Simulation summary

[GGA-PBEsol] Ba2MoWO8 [I-4, No. 82], superlattice with a 1 + 1 repeat: ΔHf = -2.63 eV/atom
[GGA-PBEsol] ZnCoPd6 [P-3m1, No. 164], superlattice with a 2 + 2 repeat: cell volume per atom = 14.0 Å³/atom
[GGA-PBEsol] ZrRu2Ge2 [I4/mmm]: density of electronic states g(E) within roughly 0.4 eV on either side of the Fermi level = 0.512 states/eV per atom, G_VRH = 57.25 GPa, E_Hill = 155.6 GPa, single-crystal elastic constant C11 = 242.4 GPa, single-crystal elastic constant C12 = 146.5 GPa, single-crystal elastic constant C13 = 149.1 GPa
[rSCAN] ScTiGe [P4/nmm, No. 129]: reflectance at 589 nm = 50.89 %, refractive index at a wavelength of 589 nm = 3.767, extinction coefficient at 589 nm = 2.821, refractive index at a wavelength of 193 nm = 1.793, extinction coefficient at 193 nm = 2.374
[TPSS] Sc2HfTl [P4/mmm]: density of electronic states g(E) within roughly 0.4 eV on either side of the Fermi level = 1.024 states/eV per atom
[GGA-PBEsol] Sb2As5P5 [Pc, No. 7], superlattice with a 2 + 2 repeat: average distance from P to its 2 nearest neighbors = 2.327 angstrom, average distance from As to its 2 nearest neighbors = 2.519 angstrom
[PET-OMAD-S (machine-learned potential)] InGaAl2Sb2As2 [P2, No. 3], superlattice with a 1 + 1 repeat: cell volume per atom = 21.6 Å³/atom
[LDA] LaZrMn4 [F-43m, No. 216], superlattice with a 1 + 1 repeat: net magnetization = 0.71 Bohr magnetons per atom
[PET-OMAD-S (machine-learned potential)] ZrPdGa [P63/mmc]: bulk modulus K = 130 GPa
[optPBE-vdW] InSnCu2 [P-6m2, No. 187], superlattice with a 3 + 3 repeat: calculated VBM–CBM gap = 0.00 eV
[r²SCAN] WMnO4 [Cmcm] (remark: not the ground state; doubtful): hole eff. mass (directional harmonic avg.) = 3.756 m0
[GGA-PBEsol] Ti2Co2Ni2GaAl [P-4m2]: density of electronic states g(E) within roughly 0.4 eV on either side of the Fermi level = 0.882 states/eV per atom
[r²SCAN] Co2Cu3Pd3 [Pmmn, No. 59], superlattice with a 2 + 2 repeat: calculated VBM–CBM gap = 0.00 eV
[r²SCAN] CoSiGe [P4/nbm, No. 125], superlattice with a 2 + 2 repeat: D_calc = 6.937 g/cm³, average nearest-neighbor distance = 2.412 angstrom, cell length a = 5.567 angstrom, cell parameter along the c axis = 9.866 angstrom, average distance from Ge to its 15 nearest neighbors = 2.824 angstrom, average distance from Si to its 15 nearest neighbors = 2.767 angstrom
[GGA-PBEsol] BaPdRuGe2 [I-4m2, No. 119]: cell volume per atom = 20.7 Å³/atom
[r²SCAN] YS2 [Immm]: strong optical absorption onset E_onset at 10 μm⁻¹ = 3.458 eV, reflectance at 589 nm = 22.14 %, refractive index at a wavelength of 589 nm = 2.778, extinction coefficient at 589 nm = 0.014, refractive index at a wavelength of 193 nm = 2.066, extinction coefficient at 193 nm = 1.794